Simulation summary

[HSE06 (partly with r²SCAN force constants) + T-matrix and Boltzmann transport] indium gallium zinc oxide [R3m, no. 160], B dopant on a Zn site, single-mode RTA at T = 300 K, ordered approximant, net defect charge +1 e, 1×10²⁶ defects/m³, e-ph scattering omitted (remark: the same calculation in r2SCAN missed its lab check on dopants that give free carriers; the defect's scattering is probably a little low; the real, disordered material conducts heat much less well): Λ_ph at 50% cumulative κ_ph = 240 nm